Simulation summary

Calculations on Ru_Fe (next to 6 Fe, 5 Mn and 3 Ni) in Mn3Fe3Ni (space group R3m) (1 in 12) with HSE06 (remark: doubtful: the result may owe much to the strain of another method's geometry) yield a density of states within about 0.4 eV of the Fermi level of 0.333 states/eV per atom, a spin polarisation near the Fermi level of -12.89 %, a net spin moment of the cell of 72.65 μB and a largest spin moment on one atom of 3.679 μB.

With r²SCAN, we obtain for Bi_Sb in SrPdSb (space group P63/mmc) (1 in 8) a density of states within about 0.4 eV of the Fermi level of 0.696 states/eV per atom.

With PBEsol, we obtain for MgYIr4 (space group F-43m) a density of states within about 0.4 eV of the Fermi level of 0.816 states/eV per atom, a shear modulus (Hill average) of 70.28 GPa, a Young's modulus (Hill average) of 190.2 GPa, an elastic constant C11 of 270.1 GPa, an elastic constant C12 of 188.4 GPa and an elastic constant C44 of 101.1 GPa.

With PBEsol, we obtain for a neutral Pt-on-Fe antisite (next to 6 Ni, 4 Pd and 2 Pt) in Fe3PtPd3Ni5 (space group Pm) (24-atom cell) a density of states within about 0.4 eV of the Fermi level of 0.939 states/eV per atom, a spin polarisation near the Fermi level of -48.88 %, a net spin moment of the cell of 24.32 μB and a largest spin moment on one atom of 3.070 μB.